According to r2SCAN meta-GGA, MgTi4GaC2 in P-6m2 has a number of electrons outside the atoms per formula unit of 0.07.

According to r2SCAN meta-GGA, Ti₃Zr₄ in P6₃/m, no. 176 has a number of electrons outside the atoms per formula unit of 0.09.